DFT results

Compound  Space group  System  Functional  Remark  Electron affinity [eV]  lab value
Li2O  Pnma  (001) surface, 14.6 Å film  DFT (PBEsol)  -  1.08  -
tetragonal LiTlSe$_2$  I$\bar{4}$2d, No. 122  (110) face, film thickness 10.5 Å  r2SCAN meta-GGA  -  4.66  -
monoclinic K$_2$PuCl$_6$  C2/m, No. 12  (001) face, film thickness 12.0 Å  r2SCAN meta-GGA  doubtful: the cells may differ in a second way, such as a distortion that only some of them made, so their differences needn't come from the stated change  5.35  -
tetragonal Cs$_2$CuBrCl$_6$  I4/mmm, No. 139  (100) face, film thickness 7.5 Å  HSE06 hybrid DFT  -  5.75  -
orthorhombic Ag$_2$Au$_2$AsF  Fdd2, No. 43  (010) face, film thickness 3.6 Å  DFT (PBEsol)  -  4.06  -
orthorhombic Cd$_2$HgS$_3$  Cmc2$_1$, No. 36  (100) face, film thickness 12.4 Å  DFT (PBEsol)  -  4.64  -
monoclinic Cs$_2$Cd$_2$SnTe$_4$  C2/m, No. 12  (010) face, film thickness 4.6 Å  MS-PBEl  -  2.65  -
tetragonal yttrium fluoroselenide  P4/nmm, No. 129  (100) face, film thickness 11.5 Å  r2SCAN+D3(BJ)-ATM  -  3.55  -
orthorhombic ordered PbSe$_{0.5}$Te$_{0.5}$  Pmn2$_1$, No. 31  (110) face, film thickness 12.6 Å  DFT-LDA  -  4.26  -
BaMnP2Se8  P-3  (11-20) surface, 9.1 Å film  HSE12s  doubtful  5.62  -
monoclinic ordered In$_{0.5}$Al$_{0.5}$Se  Cc, No. 9  (010) face, film thickness 8.7 Å  DFT (PBEsol)  -  3.32  -
cubic MgAgP  F$\bar{4}$3m, No. 216  (110) face, film thickness 6.4 Å  r2SCAN meta-GGA  -  4.07  -
AcFBrI  -  neutral point defect V$_{Ac}$ in a sheet, 36 atoms per supercell  HSE06 hybrid DFT  doubtful  5.57  -
aragonite CaCO3  Pnma  (001) surface, 4.0 Å film  MS-PBEl  -  1.02  -
zincblende aluminum arsenide  -  (110) face, film thickness 10.0 Å  DFT (PBEsol)  -  4.66  AlAs (zincblende, F-43m): electron affinity 3.5 eV (298 K)
tetragonal ytterbium oxybromide  P4/nmm, No. 129  sheet, number of layers: 2  r2SCAN+D3(BJ)  4f levels left out  2.45  -
TlCO2H  #52  (001) surface plane, 11.7 Å film  r2SCAN meta-GGA  -  3.19  -
monoclinic ordered Ga$_{0.5}$Al$_{0.5}$N  Cm, No. 8  (010) face, film thickness 4.7 Å  r2SCAN meta-GGA  -  3.61  -
monoclinic Cs$_2$K$_2$OsO$_4$  C2/m, No. 12  (010) face, film thickness 6.4 Å  r2SCAN+D3(BJ)  -  0.84  -
rhombohedral Cd$_3$HgS$_2$Se$_2$  R3m, No. 160  (11$\bar{2}$0) face, film thickness 8.4 Å  r2SCAN meta-GGA  -  4.39  -
Sr4Ag  I4/m  (001) surface, 4.0 Å film  HSE06 hybrid DFT  doubtful  2.55  -
monoclinic NbTeSeI$_2$  C2/m, No. 12  sheet, number of layers: 2  r2SCAN meta-GGA  -  3.93  -
trigonal InAl$_3$N$_2$P$_2$  P3m1, No. 156  (11$\bar{2}$0) face, film thickness 8.8 Å  SOGGA  -  4.19  -
CdI2-type SiS2  P-3m1  sheet, 2 layers  DFT-LDA  -  5.29  -
monoclinic rubidium hydrosulfide  P2$_1$/m, No. 11  (010) face, film thickness 15.1 Å  DFT (PBEsol)  -  1.76  -
orthorhombic strontium selenite  Pnma, No. 62  (100) face, film thickness 6.2 Å  r2SCAN meta-GGA  -  0.90  -
Na2ThP2  P-3m1  (11-20) surface, 10.9 Å film  r2SCAN meta-GGA  -  2.51  -
MnBiS2Br  C2/m  (100) surface, 18.7 Å film  r2SCAN+rVV10  not the ground state  3.92  -
FrSnAs  P63mc  (10-10) surface, 3.7 Å film  BEEF-vdW  -  3.24  -
BaCu2Te2  Pnma  (010) surface, 6.6 Å film  HSEsol  -  2.65  -
tetragonal La$_5$As$_4$Bi  I4/mmm, No. 139  (110) face, film thickness 6.2 Å  HSE06 hybrid DFT  -  3.57  -
SrTl2O2  R-3m  sheet, 1 layer  HISS  -  2.64  -